Task: estimate the LAK with a full core hole on r2SCAN geometries result for an O atom (neighbours Ga at 1.89 Å (which has 4 O), Ga at 1.90 Å (5 O), In at 2.18 Å (6 O)) in non-crystalline In–Ga–Zn oxide with [In]:[Ga]:[Zn] = 1:4:1 (sample 1, generated by quenching, no defect introduced, smeared by 1 eV, energy axis anchored to the peak position measured for ZnO) (remark: such values missed their lab check; a learned potential made the glass).
Answer: X-ray absorption onset E_onset at the O K edge (0.25 Mb criterion) 532.88 eV, O K-edge XAS centroid (528–548 eV) 538.56 eV, photon energy of the 1st of 3 absorption maxima at the oxygen K edge 534.8 eV, absorption peak position E_peak at the O K edge (peak 2 of 3) 537.6 eV and O K-edge photoabsorption peak location (no. 3 of 3) 539.0 eV

Q: What does r2SCAN ΔSCF on r2SCAN+rVV10 geometries give for a surface O atom (bonded to Si, and to Cu of the adsorbate; 0.2 Å below the adsorbate-free surface's top heavy atom) beside the adsorbed product of the step O-H* + Cu(hfac)2 → O-Cu(hfac)* + Hhfac on α-cristobalite SiO2(101) surface with 4.9 single silanol groups per nm² (surface coverage 0.61 nm⁻²) (remark: its lab check passed, but had no case like this; the product may have lower forms)?
A: The E_B(O 1s) (adsorbate-free surface E_vac = 0, calibrated to one experimental line) is 536.35 eV, the binding energy offset of the oxygen 1s photoemission peak from the substrate's own peak is -1.62 eV, the initial-state contribution to the O 1s core-level shift relative to the substrate peak is -0.64 eV and the final-state contribution to the O 1s core-level shift relative to the substrate peak is -0.98 eV.

Q: What does harmonic transition-state theory on rev-vdW-DF2 give for the step Si2H6* + Br* → SiH3SiH2* + HBr* on Si-terminated NbSi2(10-12) at a pre-existing Br coverage of 6.5 per nm² (supercell area of 1.53 nm²) (remark: this method missed its lab check on clean surfaces' barriers; the surface itself rearranges; an adsorbed state may be short-lived; the barrier may be too high, as the path starts above the reactants' lowest state; the layer rearranges into a higher form than its reference, and a lower one may exist)?
A: The log₁₀(k_1/s⁻¹), forward step, per site with θ = 1 for each adsorbed reactant, T = 200 °C is -9.1, the log₁₀(k_1/s⁻¹), forward step, per site with θ = 1 for each adsorbed reactant, T = 300 °C is -5.5 and the log₁₀(k_1/s⁻¹), forward step, per site with θ = 1 for each adsorbed reactant, T = 400 °C is -3.0.

Q: What does binary-encounter-Bethe (BEB) theory on G0W0 levels//ωB97X-D3(BJ) give for gaseous AuCl(PF3) (name: chloro(trifluorophosphine)gold) (remark: not checked against measurements)?
A: The Maxwellian electron-impact ionization rate coefficient at T_e = 2 eV is 3.1e-16 m³/s, the Maxwellian electron-impact ionization rate coefficient at T_e = 3 eV is 2.7e-15 m³/s, the Maxwellian electron-impact ionization rate coefficient at T_e = 5 eV is 1.8e-14 m³/s and the Maxwellian electron-impact ionization rate coefficient at T_e = 10 eV is 9.6e-14 m³/s.

Task: estimate the r²SCAN result for the Pt(i) defect in corundum (Al2O3) (net charge +4 e) (remark: such values missed their lab check, which had only other elements; metastable, as the same atoms form a lower defect).
Answer: mean initial-state Al 2p binding energy shift of 2 atoms at 2.4 Å from the defect centre, relative to the pristine crystal 2.16 eV and mean initial-state Al 2p binding energy shift of 6 atoms at 2.9 Å from the defect centre, relative to the pristine crystal 1.71 eV

Task: estimate the HSE result for diffusion of As-site Te via As vacancies in cubic GaAs (path: the lowest for long-range travel, charge -2).
Answer: migration barrier 3.18 eV

Q: What does rev-vdW-DF2 give for 2L CdCl2 (antiparallel, AbC CbA) (stacking notation starts at the bottom, capitals mark anions) (remark: not checked against measurements)?
A: The relative energy ΔE (reference: AbC AcB stacking) is 57.55 meV per unit cell and the interlayer gap Δz between the interfacial atomic planes is 3.607 Å.

Q: What does RPBE//r2SCAN+rVV10 give for the reaction SiH2Cl2(g) → SiH2Cl* + Cl* (dissociative adsorption; SiH2Cl goes to the Al rest atom and Cl to the Al adatom) at an adatom and the nearest rest atom (bare Al and bare Al) on clean AlN(0001) (2×2) Al-adatom surface (cell area 1.00 nm²) (remark: not checked against measurements; other bonds change too; the product isn't quite the equation's)?
A: The E(product) − E(separated reactants) is -2.86 eV.

Q: What does HSE06 on r2SCAN geometries give for an In atom (bonded to 6 O at 2.05 to 2.32 Å) in non-crystalline In2O3 (pristine structure from quench run 5) (remark: such values missed their lab check, which had only other elements; a learned potential made the glass)?
A: The QCC C_Q for In-115 is -157 MHz.

Task: estimate the GGA-PBEsol result for Gd-substituted wurtzite GaN (33.3% cation-site substitution) ((0001) thin film, +3% epitaxial strain, one Ga32Gd16N48 SQS supercell, lowest unconstrained path found for ferroelectric switching of 48 f.u.) (remark: not checked against measurements).
Answer: ΔE_sw (switching barrier) 45.4 meV per formula unit

Task: estimate the r2SCAN+rVV10 result for free-standing SnO2(001) (α-PbO2-type parent phase, Pbcn, No. 60, thickness of 2 cation layers) (orientation given in the axes of a 4.7 × 5.7 × 5.2 Å cell, both faces clean) (remark: not checked against measurements; the film left that phase as it relaxed, and what it became depends on the search).
Answer: surface excess stress per side of the slab, parallel to the 4.72 Å cell axis (negative if compressive) 2.23 N/m, surface excess stress per side of the slab, at right angles to the 4.72 Å cell axis (negative if compressive) 2.62 N/m and abs. excess shear stress (per face, along the 4.72 Å cell axis) 0.00 N/m

Q: What does rev-vdW-DF2 give for CH2CHCHCH2-precovered Ru(0001) (2.0 CH2CHCHCH2 per nm²) with adsorbed CH3CHI (supercell area of 1.02 nm²) (remark: an adsorbed state may be short-lived)?
A: The q_ads (Bader) is -0.13 e, the adsorption-induced work function change is 0.08 eV and the highest-frequency harmonic mode of the adsorbate is 3028 1/cm.

Q: What does LAK + Landauer transport give for Sn at the bcc Mo Σ5(001) twist boundary (substitutional at Mo site, 2.01 solute atoms/nm²) (remark: the same calculation in r2SCAN missed its lab check on pure metals' clean boundaries; may not be converged)?
A: The additional specific resistance due to the solute is 0.1 fΩ m², the specific resistance is 1.29 fΩ m², the mean electron reflection probability is 60.7 % and the ballistic Landauer conductance per unit area is 0.4695 ×10¹⁵ S/m².

Q: What does r2SCAN+rVV10 give for lithium and silicon co-doped GaN, rocksalt phase, at 8.33% and 16.7% of the cation sites, respectively (0 GPa, Ga36Si8Li4N48 quasirandom supercell, single configuration)?
A: The average effective coordination number of Ga is 5.6, the mean bond distance of Ga to its bonded neighbours is 2.081 Å, the average effective coordination number of Li is 5.9, the mean bond distance of Li to its bonded neighbours is 2.186 Å, the average effective coordination number of Si is 5.4 and the mean bond distance of Si to its bonded neighbours is 1.903 Å.

Q: What does PBEsol on HSE06 geometries give for Co on Ge's site in rutile GeO2 (P42/mnm) (charge -2, spin 3/2, about D2h symmetry, nucleus: O with 3 Ge at 1.87 to 1.90 Å, 4.46 Å from the atom with the most spin, mean of 8 alike)?
A: The ¹⁷O hyperfine coupling (A_xx + A_yy + A_zz)/3 is -0.87 MHz, the axial component of the ¹⁷O hyperfine tensor, (A∥ − A_iso)/2 is -0.27 MHz, the ¹⁷O nuclear quadrupole coupling e²Qq/h is 7.84 MHz and the Voronoi atomic spin population ρ is 0.003 electrons.

Task: estimate the r2SCAN+rVV10 result for the reaction Si-O + HCl → Si-Cl + H-O of one molecule with one Si-O bond in glassy Al2SiO5 (for one 1.6 Å Si–O bond chosen for a low-energy transition state, attacked Si bonded to 4 O, leaving O bonded to 1 Si and 1 Al with a bond angle of 115°) (remark: a learned potential made the glass; other bonds change too; the molecule falls apart with no barrier; the attacked bond doesn't fully break).
Answer: ZPVE contribution to the reaction energy ΔE_r (w.r.t. the gas-phase reactant and guest-free glass) 0.15 eV

Q: What does optB88-vdW on rev-vdW-DF2 geometries give for an ordered monolayer of the thiol C6HF5S (R-SH → RS* + ½ H2, R = pentafluorophenyl) on clean nickel (111) surface (areal density 2.75 nm⁻², 1-molecule supercell) (remark: not checked against measurements; a lower structure may have been missed)?
A: The energy change per molecule on reaction of the gas with the uncoated surface (negative if energy is released) is -1.99 eV.

Task: estimate the r2SCAN+rVV10 result for a B atom (bonded to 4 H and B; one of 2 alike) of intact adsorbed B2H6 on bare, distorted (100) surface of cubic TaN (surface coverage 0.65 nm⁻²) (remark: the thin slab distorts; the surface is metastable, as it has a lower form; at best metastable, as a reacted form is lower).
Answer: shortest B–H bond 1.18 Å, longest B-H bond distance 1.33 Å, B–B bond length 1.75 Å and height z (z = 0 at the top heavy atom of the adsorbate-free surface) 2.2 Å

Task: estimate the r²SCAN result for an O atom (neighbours Ga at 1.82 Å (which has 5 O), Ga at 1.92 Å (5 O), Ga at 1.98 Å (5 O); 2.2 Å from the defect) at an O vacancy (charge 0; the missing O was bonded to 3 Ga; nearest metals Ga at 1.4 Å, Ga at 1.5 Å, Ga at 2.8 Å, Ga at 3.2 Å and Ga at 3.3 Å) in non-crystalline Ga2O3 (remark: not checked against measurements; a learned potential made the glass; with the core hole its sign may differ).
Answer: initial-state ΔBE(O 1s) vs. the O mean in the defect-free film 0.52 eV and initial-state chemical shift of the O 1s XPS binding energy from the same atom's defect-free value 0.71 eV

Task: estimate the r2SCAN+rVV10 result for the W monomer on a monolayer of Cu strained pseudomorphically to Ir(111) (remark: this method missed its lab check on metal adatoms; the adatom is metastable, as it's lower once it enters or rearranges the surface; it's partly embedded in the top layer; the added element's arrangement is assumed).
Answer: adsorption energy relative to the free atom (negative = bound) -5.286 eV

Q: What does r²SCAN give for interstitial O atom in the vicinity of the a-SiO2/a-InGaZnO4 interface (1.2 Å into the amorphous InGaZnO4 from interface 1, bonded to 1 In + 1 O at charge +2, bonded to 2 Ga + 1 In at charge -2, Fermi level at the VBM of amorphous InGaZnO4, against O2 molecules) (remark: one site in one model; includes a wider rearrangement of the stack; not converged with the cell's size; not checked against measurements)?
A: The defect formation energy in charge state +2 is 0.45 eV.

Task: estimate the rev-vdW-DF2 result for an ordered monolayer of the silanetriol C12H28O3Si (O-H* + R-Si(OH)3 → O-Si(OH)2R* + H2O, R = dodecyl) on hydroxylated wurtzite ZnO(0001), with 5.6 bridging OH per nm² (3.7 molecules per nm², 2 per cell) (remark: not checked against measurements; the polar slab has an unscreened field; the silanes aren't cross-linked; protons moved, so the layer isn't quite the equation's product; includes a rearrangement of the surface).
Answer: energy change per molecule on reaction of the gas with the uncoated surface (negative if energy is released) -2.44 eV and monolayer formation energy per unit area from the uncoated surface and the gas (negative if favourable) -9.0 eV/nm²

Q: What does HSE06-D3(BJ)//r2SCAN+rVV10 give for the reaction O-AlMe2* + H2O → O-AlMe(OH)* + CH4 (co-reactant's ligand exchange; following O-H* + AlMe3 → O-AlMe2* + CH4; the grafted Al is bonded to one O and one OH of the surface) on a-Ta2O5 at a surface coverage of 4.7 OH/nm² (cell area 1.27 nm²) (remark: one patch of a glass that a learned potential made)?
A: The calculated HOMO–LUMO gap of the thin slab before reaction (including surface states) is 3.36 eV, the vacuum-referenced highest occupied level of the unreacted slab is -6.61 eV, the lowest unoccupied orbital energy of the unreacted slab on the vacuum scale is -3.25 eV, the calculated thin-slab band gap including surface states after the reaction and removal of any gaseous product is 3.95 eV, the post-reaction HOMO level of the slab relative to E_vac (any gaseous by-product removed) is -6.81 eV and the E_LUMO − E_vac of the slab after reaction, with any gaseous byproduct removed is -2.86 eV.

Q: What does GGA-PBEsol give for cubic AlNi3 (Pm-3m) (L12, (111)[11-2] shear, remaining stress components relaxed to zero)?
A: The minimum phonon frequency over q-points commensurate with a small supercell at a shear strain of 7% (excluding acoustic modes at Γ, imaginary given as negative) is 2.98 THz and the minimum phonon frequency over q-points commensurate with a small supercell at a shear strain of 10.5% (excluding acoustic modes at Γ, imaginary given as negative) is 2.01 THz.

Task: estimate the binary-encounter-Bethe (BEB) theory on G0W0 levels//ωB97X-D3(BJ) result for gaseous CH2=CHCN (name: acrylonitrile) (remark: not checked against measurements).
Answer: total electron-impact ionization cross section at 100 eV 7.82 Å², total electron-impact ionization cross section at 200 eV 6.33 Å², total electron-impact ionization cross section at 500 eV 3.77 Å² and total electron-impact ionization cross section at 1000 eV 2.30 Å²

Task: estimate the DD-PBE0 on HSE06 geometries result for Hf on La's site next to a vacancy of La in hexagonal La2O3 (P-3m1) (charge -1, spin 1/2, about C1 symmetry, nucleus: La with 7 O at 2.38 to 2.79 Å, 2.57 Å from the atom with the most spin) (remark: this charge is never the stable one; not fully relaxed; the isotropic part lacks core polarization).
Answer: ¹³⁹La isotropic hyperfine coupling constant -11.3 MHz and lanthanum-139 axial hyperfine parameter b (with A∥ = a + 2b) 1.34 MHz

Task: estimate the r2SCAN with HSE06 band edges result for Pt on C's site in Si2CN4 (Aea2).
Answer: highest stable charge q 1 e

Q: What does HSE06+rVV10 on r2SCAN+rVV10 geometries give for single Cr atom on freestanding 1T-ZrS2 monolayer with one S vacancy in the top S layer (remark: not checked against measurements)?
A: The E_a for penetration of the sheet from above, from the landing site is 2.02 eV, the activation energy for passing through the sheet from below, starting from the landing site is 1.80 eV and the penetration barrier through the sheet from the most stable site is 1.99 eV.

Q: What does r²SCAN give for an O atom (bonded to 1 In, 1 Ga and 1 Zn; 2.69 Å from the defect) at interstitial H (charge -1; as H on metal; nearest metals In at 1.8 Å, In at 2.2 Å, Zn at 2.4 Å, Ga at 3.1 Å and Ga at 3.3 Å) in non-crystalline InGaZnO4 (remark: such values missed their lab check; a learned potential made the glass; usually not the lowest form at this charge; includes a lasting rearrangement of the glass)?
A: The oxygen-17 quadrupolar coupling C_Q is 5.89 MHz and the quadrupolar asymmetry parameter η_Q is 0.67.

Task: estimate the r²SCAN result for Cd impurity in orthorhombic Ni2Si (Pnma) (chemical-potential range limited by precipitation of the pure elements or by vacancies forming spontaneously, without other compounds as competing phases) (remark: not checked against measurements; the whole cell distorts, so it may depend on the cell's size; this route is in doubt).
Answer: Q_int (equilibrium, Ni-rich, from the most stable site) 6.13 eV and Q_int (equilibrium, Si-rich, from the most stable site) 4.87 eV

Task: estimate the PBEsol on rescaled r2SCAN geometries result for a freestanding 1.3-nm-thick (110)-oriented thin film of cubic ScAl3 (Pm-3m) (9 atomic planes, Al termination on each side, ordered Cl adsorption on the top surface at 4.2 atoms nm⁻², [1-10] transport at 300 K) (remark: not checked against measurements).
Answer: ballistic conductance per unit width 8.14 G₀/nm, area-specific ballistic conductance G_bal/A 0.486 ×10¹⁵ S/m², ballistic conductance per area normalized to the bulk value 0.844, CRTA conductivity divided by the bulk value at identical τ 0.500 and ballistic conductance relative to the clean film along the same crystal direction 1.12

Task: estimate the LDA on r2SCAN+rVV10 geometries result for a shorted capacitor of wurtzite Al0.67Sc0.33N (0001) on Pt(111) and under Au(111) (8 cation planes thick, ordered alloy with zigzag chains of the rarer cation, fcc Pt and fcc Au strained to fit the film, abrupt single-domain model) (remark: not checked against measurements).
Answer: ΔΦ_Bn (mean of top and bottom interfaces, up minus down polarization) -0.54 eV and excess energy of the P↑ state over the P↓ state -0.21 J m⁻²